a-SiO2 with 4.1 surface OH sites per nm², band of the antisymmetric Si-O stretch of OH bonded to Si (one mode per cell) at the reacting site before the step (O)2Hf(NEtMe)2* + H2O → (O)2Hf(NEtMe)(OH)* + HNEtMe (earlier: Hf(NEtMe)4 binds at O-H and loses NEtMe as HNEtMe, then the grafted group loses NEtMe as HNEtMe to another O-H), slab model with a cell area of 1.5 nm²
functional: r2SCAN+rVV10
remark: one small patch, and a learned potential made the glass
mean length of the stretching bonds: 1.607 Å
Cartesian force constant between the bond's two atoms (along the bond): 29.6 eV/Å²
share of the named motion in the band: 64 %